According to r2SCAN, Mg<sub>3</sub>Ni<sub>7</sub>As<sub>4</sub> [#12] has a compression modulus of 131 GPa.
According to the RPA on the bulk modulus (on r2SCAN's orbitals), Zr<sub>2</sub>ZnN [#63] has a B<sub>RPA</sub> of 149 GPa.
According to the RPA on formation and cohesion (on r2SCAN's orbitals), CaPd<sub>5</sub> [#191] has an atomisation energy per atom within the random phase approximation (RPA) of 3.57 eV per atom and a RPA energy of formation ΔE<sub>f</sub> of -0.337 eV per atom.
According to HSE06, ordered Sb<sub>2</sub>Te<sub>1.5</sub>Se<sub>1.5</sub> [#8] has a theoretical band gap of 0.2 eV. Measurements on Sb2Te1.5Se1.5 (alloy) find an optical gap of 0.09 eV (optical properties).